Crystal	Symmetry	Case	Method	Remark	Work function change relative to the clean surface [eV]
copper	Fm3̄m, #225	Si solute atom at the (100) surface, unreconstructed, with the step along [011], on the vicinal (9 -1 1) surface with terraces 11.4 Å wide, one Si per 7.6 Å of step, with Si in place of a top-layer Cu atom at the step's foot	PBEsol	converged only to about 0.04 eV	0.01